Simulation summary

When rock-salt SrO in Fm-3m is calculated with r2SCAN meta-GGA, the formation energy is -2.98 eV/atom. In the lab, it shows a formation enthalpy of -141 kcal/mol (rock salt).
We ran r2SCAN meta-GGA on Zr2CSb(10-12) in P6_3/mmc and found that its surface energy γ is 1.49 J/m².
We ran r2SCAN+rVV10 on Li2Sn2Se3 in C2/m and found that its shear modulus is 19 GPa and its modulus of elasticity in tension is 45 GPa.
When Sc2AsTe in R-3m (wavelength: 633, thickness: 10) is calculated with r2SCAN meta-GGA, the reflectivity difference ΔR between polarisations at λ = 633 nm is 6 points.
When TiNb4Se2S2 in C2/m is calculated with r2SCAN meta-GGA, the electrical resistivity at 300 K is 88.4 micro-ohm cm.
We ran the bands' velocities (r2SCAN, with PBEsol's spin-orbit correction) on CuAu2AsTe4 in I-42m and found that its plasma energy ħω_p (r2SCAN) is 2.14 eV.
When c-BAs is calculated with Boltzmann equation in r2SCAN, the Wigner coherence term as a fraction of the total lattice thermal conductivity at room temperature (r2SCAN, Boltzmann transport) is 0.04 %, the max-to-min anisotropy ratio of the phonon thermal conductivity at room temperature from r²SCAN BTE calculations is 1.00, the smallest eigenvalue of the κ_L tensor at room temperature (r2SCAN-BTE) is 1408.43 W/(m·K), the ⟨Γ/ω⟩ (phonon BTE, r2SCAN, 300 K) is 0.03 % and the average lattice thermal conductivity at room temperature (r2SCAN) is 1408.4 W/(m·K). When it is measured, the thermal conductivity is 1300 W/(m K) (zincblende, single crystal, 298 K).
We ran r2SCAN meta-GGA on MgCoNi in Amm2 and found that its formation energy is -0.07 eV/atom.
We ran r2SCAN meta-GGA on Mo3Cr2MnB4 in Amm2 and found that its 1/α at 30.4 nm (TDDFT) is 10.5 nm, its 1/α at 58.4 nm (TDDFT) is 5.9 nm, its TDDFT reflectance at 30.4 nm is 1.39 % and its TDDFT reflectance at 58.4 nm is 33.0 %.
We ran r2SCAN+rVV10 on AgZn2InTe4 in I-4 (temperature: 300) and found that its r2SCAN BTE lattice thermal conductivity along c at room temperature is 3.50 W/(m·K).
When SrSc2S4 in Pnma is calculated with strained cells' stresses (r2SCAN+rVV10), the longitudinal (P-wave) modulus fed into AMSET is 137 GPa.
When ThRhSi3 in I4mm is calculated with r2SCAN meta-GGA, the total magnetic moment per atom is 0.00 μ_B/atom.
We ran r2SCAN, with independent particles on Tm3Cu4Si4 in Immm and found that its 193 nm k value of the film is 2.11 and its n_film(193 nm) is 1.56.
We ran r2SCAN meta-GGA on YNbN2(10-12) in P6_3/mmc and found that its work function φ is 3.47 eV.
We ran HSE06 hybrid DFT on Na2PtC2 in P-3m1 and found that its calculated band gap is 0.91 eV.
When SrPtCd(112) in Pnma is calculated with r2SCAN meta-GGA, the work function φ is 3.26 eV.